Computed values

HfRuTe (No. 216); GGA-PBEsol (remark: doubtful: the gap is so narrow that the bands may be inverted); CBM effective mass 0.14 m_0
SrZn2In (No. 216); GGA-PBEsol (remark: without LO-TO splitting); top zone-centre optical mode 165 cm⁻¹
TiRhCuGa (No. 216), under biaxial strain of -1.2% in the (111) plane; rMS-RPBEl; mean atomic volume 13.7 Å³ per atom
V2Pd (No. 129); rSCAN; computed energy band gap 0.00 eV